First-principles data

Task: estimate the r2SCAN result for an interstitial Cu atom in monoclinic HfO2 (q = +1).
Answer: average net Bader charge of 2 hafnium atoms at a distance of 2.7 Å from the defect centre 2.62 e, net atomic charge from Bader analysis for one O atom 2.8 Å from the center of the defect -1.36 e, net atomic charge from Bader analysis for one Hf atom 2.8 Å from the center of the defect 2.65 e, net atomic charge from Bader analysis for one Hf atom 2.9 Å from the center of the defect 2.65 e, net atomic charge from Bader analysis for one O atom 3.1 Å from the center of the defect -1.36 e and net atomic charge from Bader analysis for one Hf atom 3.2 Å from the center of the defect 2.66 e